{"formula": "Si3GeN4O2", "sg": "P1", "xc": "DFT-PBEsol", "energy of mixing from Ge2N2O and Si2N2O in the Cmc21 structure [meV/atom]": 1.684}
{"formula": "SiGe3N4O2", "sg": "P1", "xc": "WC", "remark": "doubtful: it includes the strain energy of another functional's geometry", "energy of mixing from Ge2N2O and Si2N2O in the Cmc21 structure [meV/atom]": 1.346}